DFT results

We ran HSE06 on ZrTi2Pt4Si4 [Imm2] and found that its ΔEf is -1.03 eV per atom.
When V6AlFeN2 [Amm2] is calculated with HSE06, the ΔEf is -0.54 eV per atom.